Calculated properties

HSE06 on r²SCAN geometries predicts that an O atom (bonded to 1 In and 2 Zn at 1.88 to 2.00 Å) in amorphous InGaZnO₄ (pristine, quenched model 7) (remark: such values missed their lab check; a learned potential made the glass) has an oxygen-17 quadrupolar coupling C_Q of 5.18 MHz.